DFT results

Q: What does DFT (LDA) give for zinc-blende PbS (remark: doubtful: it includes the strain energy of another functional's geometry)?
A: The energy relative to the rocksalt structure is 303.9 meV/atom.

Q: What does PET-OMAD-S (machine-learned potential) give for GeSe [F-43m] (remark: doubtful: it includes the strain energy of another functional's geometry)?
A: The energy relative to the rocksalt structure is 316.1 meV/atom.

Task: estimate the DFT (r2SCAN) result for h-MgO [P63/mmc].
Answer: energy relative to the rocksalt structure 62.09 meV/atom

Q: What does DFT (PBEsol) give for GeS [R3m] (remark: doubtful: it includes the strain energy of another functional's geometry)?
A: The energy relative to the rocksalt structure is 0.08 meV/atom.

Q: What does DFT (PBEsol) give for YN [P63/mmc] (atoms initially in the NiAs-type arrangement) (remark: doubtful: it includes the strain energy of another functional's geometry)?
A: The energy relative to the rocksalt structure is 365.0 meV/atom.

Task: estimate the LDA (VWN) result for GeTe [F-43m] (remark: doubtful: it includes the strain energy of another functional's geometry).
Answer: energy relative to the rocksalt structure 364.8 meV/atom

Q: What does WC give for VN [P63/mmc] (remark: doubtful: it includes the strain energy of another functional's geometry)?
A: The energy relative to the rocksalt structure is -91.49 meV/atom.

Task: estimate the PET-OMAD-S (machine-learned potential) result for delta′-NbN.
Answer: energy relative to the rocksalt structure -154.2 meV/atom

Q: What does WC give for CsCl-type LiCl (remark: doubtful: it includes the strain energy of another functional's geometry)?
A: The energy relative to the rocksalt structure is 264.3 meV/atom.

Q: What does DFT (r2SCAN) give for TlI-type AgCl [Cmcm] (remark: doubtful: it includes the strain energy of another functional's geometry)?
A: The energy relative to the rocksalt structure is 29.17 meV/atom.

Task: estimate the SevenNet-0 (machine-learned potential) result for InSb.
Answer: energy relative to the rocksalt structure -105.1 meV/atom

Task: estimate the DFT (r2SCAN) result for RbBr [F-43m] (remark: doubtful: it includes the strain energy of another functional's geometry).
Answer: energy relative to the rocksalt structure 138.7 meV/atom

Q: What does DFT (PBEsol) give for ScN [P63/mmc]?
A: The energy relative to the rocksalt structure is 350.4 meV/atom.

Q: What does rSCAN give for PbTe [Cmcm] (remark: doubtful: it includes the strain energy of another functional's geometry)?
A: The energy relative to the rocksalt structure is 43.26 meV/atom.

Task: estimate the DFT (LDA) result for B2 PbSe (remark: doubtful: it includes the strain energy of another functional's geometry).
Answer: energy relative to the rocksalt structure 209.7 meV/atom

Task: estimate the MACE-MPA-0+D3(BJ) (machine-learned potential) result for CsBr [F-43m].
Answer: energy relative to the rocksalt structure 160.2 meV/atom